In3CuCa [I4mm, #107]
functional: r²SCAN
volume: 23.7 Å³/atom

NaP3O8 [C2/m, #12]
functional: r²SCAN
volume: 11.0 Å³/atom

NiZrSi2 [Immm, #71]
functional: r²SCAN
volume: 14.7 Å³/atom

TaNb14Pt [Cmmm]
functional: r²SCAN
volume: 17.7 Å³/atom

RhCaSi3 [I4mm, #107]
functional: r²SCAN
volume: 17.1 Å³/atom

NiIr2Zn [Cm]
functional: r²SCAN
volume: 13.2 Å³/atom

GaNbTiC [P6_3mc, #186]
functional: r²SCAN
volume: 14.0 Å³/atom

Ta4SrS8 [P-1, #2]
functional: r²SCAN+rVV10
volume: 20.1 Å³/atom